With DFT-r2SCAN, we obtain for Cs₂NaIrF₆ (R3̄m) a high-frequency dielectric constant ε∞ (r2SCAN) of 2.46.
With DFT-r2SCAN, we obtain for RbKO (Pnma) a high-frequency dielectric constant ε∞ (r2SCAN) of 3.19.
With DFT-r2SCAN, we obtain for Cs₃RbAl₄Cl₁₆ (Pm) a high-frequency dielectric constant ε∞ (r2SCAN) of 2.37.
Calculations on La2ICl2 (C2/m) with DFT-r2SCAN yield a high-frequency dielectric constant ε∞ (r2SCAN) of 9.76.